Simulation summary

C5H3ClCuN2O2 in Pc was studied in r²SCAN+rVV10, where its ΔE_hull equals 222 meV/atom, its cohesive energy equals 5.06 eV/atom and its D_calc equals 2.25 g/cm3.